PET-MAD, in a cluster expansion on structures that the potential relaxed and DFT didn't predicts that As₂Ta₃Te₂ (R-3m) (pair: As Te) has a cluster-expansion antisite content at 1000 K based on a machine-learning force field of 0.0 % and a chemical ordering energy from a cluster expansion fitted to a machine-learning potential of 245 meV/atom.
HSEsol predicts that Sr2Br3 (R3) has a magnetization M of 0.00 μB per atom.
r2SCAN+rVV10 predicts that Ge₃La₅ (C2/m) (no spin) has an enthalpy of formation of -0.82 eV/atom.
r2SCAN predicts that CsMnCl3 (R-3m) has a crystal density of 3.50 g/cm³, an energy relative to competing phases of -27 meV/atom and an E_coh per atom of 3.52 eV/atom. Experimentally, it has a density of 3.48 g/cm³ (CsMnCl3 I (rhombohedral, 9-layer), immersion).
the learned potential PET-MAD (on structures that it relaxed and DFT didn't) gives Cl₆LiMgRh (P2/c) (ion: Li, by: vacancy) a MLIP energy barrier for lithium migration via the vacancy mechanism of 0.33 eV.
r2SCAN predicts that LiSbSe₂ (R-3m) has an enthalpy of formation of -0.70 eV/atom.
r2SCAN+U gives CoLi₄O₆Ti (C2/m) a crystal density of 3.80 g/cm³ and an energy relative to competing phases of 8 meV/atom.
RPBE predicts that barium lutetium tantalate (Fm-3m) (compare: mixture) has a GGA-RPBE atomic volume of 15.47 Å^3/atom and a formation energy computed using the RPBE functional of -2.988 eV/atom.